According to CCSD(T)//PBE0-D3(BJ), the gas-phase reaction MnCp(C2H4)(CO)2 → MnCp(C2H4)(CO) + CO has a reaction enthalpy for bond cleavage at 298 K of 170.4 kJ mol⁻¹.
According to r2SCAN-D4//PBE0-D3(BJ), the gas-phase reaction Hf(OMe)3(OEt) → Hf(OMe)2(OEt) + OMe (remark: not checked against measurements) has a reaction enthalpy for bond cleavage at 298 K of 459.1 kJ mol⁻¹.
At the ωB97M(2)//PBE0-D3(BJ) level, the gas-phase reaction InMe2(OPh) → InMe2 + OPh (remark: not checked against measurements) shows a reaction enthalpy for bond cleavage at 298 K of 290.8 kJ mol⁻¹.
According to ωB97M(2)//PBE0-D3(BJ), the gas-phase reaction W(NtBu)2(NEtMe)2 → W(NtBu)2(NEtMe) + NEtMe (remark: not checked against measurements) has a reaction enthalpy for bond cleavage at 298 K of 360.9 kJ mol⁻¹.
At the PBE0-D3(BJ) level, the gas-phase reaction CBr2 → CBr + Br shows a reaction enthalpy for bond cleavage at 298 K of 265.5 kJ mol⁻¹ and a ΔrS(298 K, 1 bar) of 120 J/(mol K).
At the ωB97M(2)//PBE0-D3(BJ) level, the gas-phase reaction SbCl2(SMe) → SbCl2 + SMe (remark: not checked against measurements) shows a reaction enthalpy for bond cleavage at 298 K of 248.5 kJ mol⁻¹.
At the ωB97M-V//PBE0-D3(BJ) level, the gas-phase reaction ZrEt(OMe)3 → ZrEt(OMe)2 + OMe (remark: not checked against measurements) shows a reaction enthalpy for bond cleavage at 298 K of 487.7 kJ mol⁻¹, a reaction Gibbs free energy at 298 K and 1 bar of 439 kJ mol⁻¹, a reaction Gibbs free energy at 500 K and 1 bar of 402 kJ mol⁻¹ and a reaction Gibbs free energy at 700 K and 1 bar of 365 kJ mol⁻¹.
At the ωB97M(2)//PBE0-D3(BJ) level, the gas-phase reaction MgCp2(AsH3) → MgCp2 + AsH3 (remark: not checked against measurements; a ligand is only loosely held) shows a reaction enthalpy for bond cleavage at 298 K of 7.3 kJ mol⁻¹.